We ran PBE+D3(BJ) on Cs$_{2}$Na$_{2}$TeS in P4mm (1 + 1 superlattice) and found that its energy of formation is -1.1 eV per atom.
We ran MACE-MPA-0 (machine-learned potential) on MgLaScO$_{4}$ in I4mm (1 + 1 superlattice) and found that its energy of formation is -3.1 eV per atom.
When TiMo$_{2}$RuCN in Imm2 (1 + 1 superlattice) is calculated with revPBE (remark: doubtful: it includes the strain energy of another functional's geometry), the energy of formation is -0.2 eV per atom.
When SiSe2 in I-42d is calculated with revPBE (remark: doubtful: it includes the strain energy of another functional's geometry), the energy of formation is -0.4 eV per atom. As measured, SiSe2 (phase not stated) has a formation enthalpy of -177.6 kJ/mol (single crystal, 298.15 K, fluorine combustion calorimetry).
When Ga$_{2}$NP in R3m is calculated with GGA-PBE, the energy of formation is -0.2 eV per atom.
When LiBiSn$_{2}$O$_{6}$ in R3 is calculated with DFT-LDA (remark: doubtful: it includes the strain energy of another functional's geometry), the energy of formation is -1.8 eV per atom.
When a freestanding sheet of GaTe (gallium telluride) is calculated with MACE-MPA-0+D3(BJ) (machine-learned potential), the energy of formation is -0.3 eV per atom.
When LiAlPI in P6$_{3}$mc is calculated with MACE-MPA-0 (machine-learned potential), the energy of formation is -0.2 eV per atom.
We ran SevenNet-0 (machine-learned potential) on TaNbAsP in Imm2 (3 + 3 superlattice) and found that its energy of formation is -0.7 eV per atom.
When YNbO4 in P21 is calculated with PW91 (remark: doubtful: it includes the strain energy of another functional's geometry), the energy of formation is -3.1 eV per atom.
When NaBiTeSe in P3m1 (4 + 4 superlattice) is calculated with PET-MAD-S 1.6+D3(BJ) (machine-learned potential), the energy of formation is -0.6 eV per atom.
We ran PET-MAD-S 1.6 (machine-learned potential) on Zr$_{2}$MoWN$_{4}$ in P$\bar{6}$m2 (2 + 2 superlattice) and found that its energy of formation is -1.0 eV per atom.